Calculated properties

| Formula | Theory | Result |
|---|---|---|
| NaCl-type HoAs (100) on top of rhombohedral AlF3 (11-20) | r2SCAN+rVV10 | shortest interatomic distance across the interface 2.16 Å; interface dipole Δ -2.15 eV |
| P213 CoSi(111) on P63mc AlN(0001)A | r2SCAN+rVV10 | shortest interatomic distance across the interface 1.82 Å; interface dipole Δ 2.27 eV |
| cubic La (100) on top of cubic KMgF3 (100) | r2SCAN+rVV10 | shortest interatomic distance across the interface 2.79 Å; interface dipole Δ 1.20 eV |
| body-centered tetragonal In (101) on top of tetragonal SrS2 (112) | r2SCAN+rVV10 | shortest interatomic distance across the interface 2.72 Å; interface dipole Δ 0.714 eV |
| β-Mo2N (001) on top of cubic BeS (100) | r2SCAN+rVV10 | shortest interatomic distance across the interface 1.61 Å; interface dipole Δ -0.515 eV |
| α-Al (100) on top of tetragonal LaOBr (001) | r2SCAN+rVV10 | shortest interatomic distance across the interface 3.46 Å; interface dipole Δ 0.169 eV |
| hexagonal LiPd (10-11) on top of hexagonal GaN (10-10) | r2SCAN+rVV10 | shortest interatomic distance across the interface 1.98 Å; interface dipole Δ -0.800 eV |
| orthorhombic RuB2 (110) on top of orthorhombic MoO3 (100) | r2SCAN+rVV10 | shortest interatomic distance across the interface 1.35 Å; interface dipole Δ -1.11 eV |
| Fm-3m TiN(100) on F-43m BN(110) | r2SCAN+rVV10 | shortest interatomic distance across the interface 2.63 Å; interface dipole Δ -1.03 eV |
| cubic YH2 (111) on top of hexagonal AlN (10-10) | r2SCAN+rVV10 | shortest interatomic distance across the interface 1.66 Å; interface dipole Δ -0.0389 eV |
| bcc Mo (100) on top of tetragonal SnO2 (100) | r2SCAN+rVV10 | shortest interatomic distance across the interface 1.85 Å; interface dipole Δ -2.11 eV |
| F-43m ZnS(110) on R3c BiAlO3(11-20) | r2SCAN+rVV10 | shortest interatomic distance across the interface 1.95 Å |